First-principles data

elementary step CH3C(CH2)(O)C(CH2)CH2* + * → CH3C(CH2)(O)C(CH)CH2* + H* on Ru(10-11) by optB88-vdW//rev-vdW-DF2 (remark: the same calculation in rev-vdW-DF2 missed its lab check) → activation barrier from the adsorbed reactant 0.53 eV